First-principles data

formula; system; method; remark; result
clean AlN(10-10) slab; "C atom (in C4H12NSi; bonded to 3 H and Si; one of 2 alike) of reacted SiMe2(NMe2)2 (split into C4H12NSi (on Al and N) and C2H6N (on Al)), coverage 1.08 per nm²"; r²SCAN ΔSCF on r²SCAN+rVV10 geometries; "not checked against measurements; other products may be lower"; "C 1s core-level shift with respect to C bound to 3 H and Si in gaseous bis(dimethylamino)dimethylsilane -0.55 eV; C 1s core-level shift in the initial-state approximation, referenced to C bonded to 3 H and Si in gaseous Me2Si(NMe2)2 0.64 eV; ΔE_final(C 1s) (screening part of the BE shift, vs C bonded to 3 H and Si in gas-phase SiMe2(NMe2)2) -1.19 eV"
the aqueous cleavage of the Ge-Ge bond of GeH2(GeH3)-GeH3 (a cluster model of germanium) by NH2O⁻; 3 further explicit waters, etchant at 1 mol/L, direct path with no adduct; r²SCAN-D4/SMD//B3LYP-D4; this method missed its lab check; "ΔG_RC relative to isolated reactants (T = 25 °C) 19.4 kJ/mol; Gibbs free energy of the intermediate (bond cleaved, new group on the central atom) relative to the separated reactants at 25 °C 81.2 kJ/mol; G(TS2) − G(separated reactants) for H transfer at 25 °C 111.1 kJ/mol; relative Gibbs energy of the post-reaction complex (25 °C, separated reactants as zero) 41.3 kJ/mol"
the aqueous reaction H3PO4 + Ge(OH)3(OSiH3) → P(O)(OH)2(OGe(OH)3) + SiH3(OH); undissociated molecules at 1 mol/L in pure water, no explicit solvent; LC-ωPBE-D3(BJ)/SMD//B3LYP-D4; checked against only a few measurements; ΔG of reaction (25 °C) 7.1 kJ/mol
Si dangling bond (backed by two Si and one O) with added H near the interface of SiO2 on Si(001) (model 3); 0.8 Å into the Si from interface 2; DFT-r2SCAN; "one site in one model; a lower structure may be missing; the same calculation in HSE06 missed its lab check"; reaction energy ΔE for passivation with a reservoir of H2 molecules (Fermi level in the middle of the silicon band gap, negative when exothermic) -1.03 eV
a-InGaZnO4 (low density, 4.75 g/cc); "In atom (with a share of the trapped electrons; neighbours O at 2.15, 2.25, 2.50 and 2.52 Å; nearest metal Zn at 2.70 Å; 2.47 Å from the defect) at an O vacancy holding one H (charge -1; as H on metal; the missing O was bonded to 1 In, 1 Ga and 1 Zn; nearest metals Zn at 1.6 Å, Ga at 2.0 Å, In at 2.5 Å, Ga at 3.2 Å and Zn at 3.7 Å)"; r²SCAN ΔSCF; "not checked against measurements; a learned potential made the glass; metals trap two of the electrons, and in HSE06 such forms are almost never as stable as charge +1; without the cell's charged background, about 0.2 eV higher per unit of positive charge"; In 3d XPS binding energy shift vs. the mean over In atoms in the defect-free film -0.49 eV
transfer of the trimethylenemethane ligand from adsorbed Ru(tmm)(CO)3 to the Ru(0001) surface to leave adsorbed Ru(CO)3; tmm: trimethylenemethane; RPBE//rev-vdW-DF2; this method puts whole depositions too far uphill; Δ_rE for separately adsorbed species -1.01 eV
gaseous Rh(OH)3; name: trihydroxorhodium; ωB97M-V//ωB97X-D3(BJ); -; S–T gap E_triplet − E_singlet (without ZPVE) 0.45 eV
gas-phase dissociative electron attachment e⁻ + IrCp(PH3) → IrCp⁻ + PH3; -; ωB97M-V//ωB97X-D3(BJ); not checked against measurements; thermodynamic threshold (T = 0 K) 1.21 eV